First-principles data

PBE+D3 gives Mg2CdZn3O6 (Cm) an excess enthalpy over a mechanical mixture of R3m MgZnO<sub>2</sub> and R3m CdZnO<sub>2</sub> of -10.25 meV per atom.